Task: estimate the r2SCAN result for TlYSe₂ (No. 194) (-2% (0001) biaxial strain).
Answer: strain component in the direction normal to (0001) 1.372 %